Calculations on a sheet of CuSbPCl (P3m1) (4 layers) with PBE+D3(BJ) yield an avg. NN distance rNN of 2.524 angstrom, a separation of the outermost nuclei along the surface normal of 24.88 angstrom and an average layer-to-layer distance of 6.932 angstrom.